Computed values

Y2IrNiAl (space group Imm2) | PBEsol | electronic DOS in a window of about ±0.4 eV centered on the Fermi energy 0.749 states/eV per atom
Ti$_{5}$Si (100) (space group Cmmm, #65), 9.8 Å thin film | r2SCAN | surface energy γ 1.8 J/m2
NbW$_{3}$Mo$_{2}$ (001) (space group Imma, #74), 9.0 Å thin film | HSE06 | calculated E$_{g}$ 0.0 eV
Ba4Ta2O9 (space group P63/m), Hf substituting for Ba (site 2 of 3), 1 in 8 | r2SCAN | a-axis lattice constant 5.993 Å | cell parameter along the c axis 15.54 Å | average bond length at the dopant site (6 nearest neighbors) 2.097 Å | relative change in volume per atom -9.209 %
ordered CdS$_{0.2}$Te$_{0.4}$Se$_{0.4}$ (space group C2/m, #12) | r2SCAN | theoretical density 6.790 g/cm3 | mean nearest-neighbour distance 2.788 Å | a-axis lattice constant 12.93 Å | b-axis lattice constant 5.827 Å | cell parameter along the c axis 9.178 Å | cell angle beta (conventional cell) 134.6 deg
ScIrGa (10$\bar{1}$0) (space group P$\bar{6}$2m, #189), 18.2 Å thin film | r²SCAN+SOC | surface energy γ 1.8 J/m2
Sc2As (space group P4/nmm), (001) surface, 7.4 Å film | PBEsol | surface energy γ 1.2 J/m2
Ca$_{2}$SnO$_{4}$ (dicalcium stannate) (space group Pbam, #55), substitutional magnesium on the tin site, on 1 of 4 sublattice sites | r²SCAN+rVV10 | total spin moment m$_{s}$ of the cell 2 μ_B | maximum atom-resolved spin moment 0.446 μ_B